formula	symmetry	case	theory	remark	result
hexagonal Ag3 B1 Mg1	P6_3/mmc	-	PET-OMAD-S (machine-learned potential)	-	K0 107 GPa
LiCa2NS	P4/mmm	-	DFT (PBEsol)	-	lowest zone-center optical phonon frequency (negative if imaginary) 79.19 1/cm; absorption edge at α = 10 μm⁻¹ 2.594 eV; reflectivity at 589 nm 23.69 %; refractive index at 589 nm 2.889; optical constant k at λ = 589 nm 0.135; refractive index at 193 nm 1.895
orthorhombic Hf1 Se2	Fddd	-	AM05	doubtful: it includes the strain energy of another functional's geometry	ΔEf -1.31 eV/atom
LuTaS4	C2/c	+1% uniaxial strain along [001]	DFT (PBEsol)	without LO-TO splitting	highest optical phonon frequency at Γ 431 1/cm